## C-doped Rh Σ5 (310)[001] symmetric tilt grain boundary (fcc), solute swapped for a Rh atom 1.0 Å from the plane of the boundary, one per 0.91 nm² of boundary area
r2SCAN results
remark: this method missed its lab check; the solute relaxes over 1 Å off that site
solute binding energy relative to an interstitial site in bulk Rh, negative if bound: 0.03 eV